Calculated properties

Formula & System & Theory & Remark & Al 2p3/2 binding energy shift relative to the substrate peak [eV] & Initial-state Al 2p3/2 chemical shift referenced to the substrate signal [eV] & Final-state component of the Al 2p3/2 CLS (referenced to the substrate line) [eV] \\
\hline
clean AlN(10-10) slab & surface Al atom (bonded to 3 N, and to N of the adsorbate; 0.1 Å above the adsorbate-free surface's top heavy atom; Al-N 1.87 to 1.89 Å, Al-adsorbate N 1.87 Å; one of 2 alike) beside reacted Sn(NMe2)4 (split into C4H12N2Sn (on Al and N), C2H6N (on Al and N) and C2H6N (on Al)), 0.59 nm⁻² coverage & r2SCAN ΔSCF on r2SCAN+rVV10 geometries & its lab check passed, but had no case like this; other products may be lower & 0.21 & 0.11 & 0.10 \\